Simulation summary

LuCoAl [Amm2] by r2SCAN meta-GGA → elastic shear modulus 55 GPa, Young's modulus of elasticity 138 GPa
In3GaBi4 [P-43m] by r2SCAN+rVV10 → ΔEf 0.06 eV/atom